DFT results

Compound & Case & Functional & Remark & Result \\
\hline
amorphous gallium zinc oxide with an atomic Ga:Zn ratio of 1:1 & Zn atom (with a share of the trapped electrons; neighbours O at 1.99, 2.00 and 2.08 Å; nearest metal Ga at 2.39 Å; 1.59 Å from the defect) at an O vacancy (charge 0; the missing O was bonded to 1 Ga and 2 Zn; nearest metals Ga at 1.4 Å, Zn at 1.6 Å, Zn at 2.2 Å, Ga at 3.1 Å and Ga at 3.5 Å) & LAK on r²SCAN geometries & such values missed their lab check; a learned potential made the glass & quadrupole coupling C_Q of ⁶⁷Zn 19.0 MHz; field-gradient asymmetry η 0.66 \\
amorphous TiO$_2$ film surface with an areal OH density of 4.1/nm² & reaction OH* + AcOH → OAc* + H2O (AcOH = acetic acid), 1.46 nm² surface unit cell, gas-phase pressure of 10 Pa & transition-state theory on rev-vdW-DF2//r²SCAN+rVV10 & this method missed its lab check on sticking probabilities; one patch of a glass that a learned potential made & log10 of the net rate per site in s⁻¹, ignoring competing reactions (150 °C) 4.5; log10 of the net rate per site in s⁻¹, ignoring competing reactions (250 °C) 4.5; log10 of the net rate per site in s⁻¹, ignoring competing reactions (350 °C) 4.4; log10 of the net rate per site in s⁻¹, ignoring competing reactions (450 °C) 4.4 \\
H-covered Si(111) at 1.3 H atoms/nm², starting from the clean (2×2) reconstruction with adatoms and rest atoms & in-plane supercell area: 1.53 nm2 & RPBE//r²SCAN+rVV10 & r2SCAN+rVV10 missed its lab check on level shifts & shift of the vacuum level from the unmodified surface (against the potential deep in the slab) -0.05 eV \\
the gas-phase dissociative ionization e⁻ + Rh(OMe)2 → Rh(OMe) + OCH3⁺ (rearranged) + 2 e⁻ & - & CCSD(T)//ωB97X-D3(BJ) & not checked against measurements & thermochemical threshold energy at 0 K 10.45 eV \\
reaction TaCl$_3$(OH)(g) → TaCl$_3$(g) + OH(g) & - & PBE0-D3(BJ)//ωB97X-D3(BJ) & not checked against measurements; a ground state's spin is unsure & bond dissociation energy at 0 K 4.85 eV \\
Hf$_{0.5}$Zr$_{0.5}$O$_2$ in the tetragonal P42/nmc phase & in-plane cell vectors of the polar phase's (101) plane scaled by -1% biaxial strain, own orientation of lowest energy, one special quasi-random Hf$_{16}$Zr$_{16}$O$_{64}$ cell & r²SCAN+rVV10 & not checked against measurements & mean optical permittivity 4.94 \\
the gas-phase dissociation HfCl3(NEt2)⁻ → HfCl2(NEt2)⁻ + Cl & - & ωB97M-V//ωB97X-D3(BJ) & not checked against measurements & dissociation energy at 0 K 5.15 eV \\
amorphous Si3N4 with 4.3 NH2 and 4.3 NH per nm² & reaction NH2* + MeSH → SMe* + NH3 (MeSH = methanethiol), 1.16 nm² cell, gas at 10 Pa & transition-state theory on r²SCAN+rVV10 & this method missed its lab check on sticking probabilities; its edge-sharing tetrahedra may be unusually reactive; one patch of a glass that a learned potential made; the slab has a lower form & log10 of the net rate per site in s⁻¹, ignoring competing reactions (150 °C) -7.5; log10 of the net rate per site in s⁻¹, ignoring competing reactions (250 °C) -6.1; log10 of the net rate per site in s⁻¹, ignoring competing reactions (350 °C) -5.1; log10 of the net rate per site in s⁻¹, ignoring competing reactions (450 °C) -4.3 \\
additional copper atom in the amorphous Al$_3$O$_3$N matrix & q = +1, E$_F$ = E$_g$/2 above the VBM, average of the lowest-energy sites of all cells & PBEsol on r²SCAN geometries & not checked against measurements; a learned potential made the glass; the glass settled further in some cells & solution energy (against bulk Cu) 1.13 eV; solution energy (against a free Cu atom) -2.94 eV \\
1L-PtS$_2$ on polar 1L-Ga$_2$S$_3$ (α-In$_2$Se$_3$ type) & 1x1 on 1x1, misfit strain in the polar layer, difference between its polarization states, P toward PtS$_2$ minus P away & rev-vdW-DF2 & not checked against measurements & change in energy 1.06 meV/Å²; change in the electrostatic potential step (vacuum above minus below) 2.810 V; change in the valence band offset (PtS2's edge minus the polar layer's) -1.359 eV; change in the mean electrostatic potential at PtS2's atoms relative to the polar layer's 1.358 V \\
gas-phase reaction Rh(iPr-amd)(cod) → Rh(cod) + iPr-amd & cod: 1,5-cyclooctadiene, iPr-amd: N,N'-diisopropylacetamidinato & a collision-limit estimate on ωB97M-V//PBE0-D3(BJ) & not checked against measurements & log10 of an upper bound on the high-pressure rate constant in s⁻¹ (200 °C) -20.1; log10 of an upper bound on the high-pressure rate constant in s⁻¹ (300 °C) -12.8; log10 of an upper bound on the high-pressure rate constant in s⁻¹ (400 °C) -7.6 \\
Pca2₁ Hf$_{0.5}$Zr$_{0.5}$O$_2$ with 3.12% C on the cation sites & zero pressure, one Zr$_{16}$Hf$_{15}$CO$_{64}$ SQS & r²SCAN+rVV10 & - & volume per cation site 33.55 Å³; mean polar displacement of the anions from their fluorite sites 0.275 Å \\
reaction W(CO)(NO)(g) → W(CO)(g) + NO(g) & - & PBE0-D3(BJ)//ωB97X-D3(BJ) & not checked against measurements; a ground state's spin is unsure & bond dissociation energy at 0 K 3.48 eV \\
gas-phase reaction ZnH(hmds) → Zn + SiMe3(NHSiMe3) & hmds: bis(trimethylsilyl)amido & r²SCAN-D4//PBE0-D3(BJ) & not checked against measurements & activation enthalpy at 298 K (one step) 268.1 kJ/mol \\
methylated amorphous SiO$_2$ with 2.8 Si-CH$_3$/nm² and 1.4 OH/nm² (model of SiOCH) & methoxo(methyl)bis(methylcyclopentadienyl)hafnium adsorbed, 1.45 nm² periodic slab model & ωB97M-V//r²SCAN+rVV10 & not checked against measurements; one patch of a glass that a learned potential made; the slab may have a lower form & molecular adsorption energy (negative if bound) -1.16 eV \\
a-In–Ga–Zn–O with cation ratio In:Ga:Zn = 1:2:1 & In atom (neighbours O at 2.13, 2.18, 2.20, 2.22 and 2.46 Å; nearest metal Zn at 3.15 Å; 1.93 Å from the defect) with the most spin in its sphere at an O vacancy (charge +1; the missing O was bonded to 1 In, 1 Ga and 1 Zn; nearest metals In at 1.9 Å, Zn at 2.0 Å, Ga at 2.7 Å, Zn at 3.4 Å and Ga at 3.5 Å) & r2SCAN & a learned potential made the glass; it may ionize in a larger cell; this form is never the stable one in HSE06 & net s spin on the atom (in its PAW sphere) 0.120 electrons; net p spin on the atom (in its PAW sphere) 0.063 electrons; net d spin on the atom (in its PAW sphere) 0.004 electrons \\